Q: What does DFT (LDA) give for GaBP2 in R3m?
A: The average volume per atom is 16 Å³ per atom.

Task: estimate the HSEsol result for Sc<sub>4</sub>Au<sub>6</sub>CuAg in I4mm, #107.
Answer: near-Fermi-level density of states (DOS, window half-width ≈ 0.4 eV) 0.269 states/eV per atom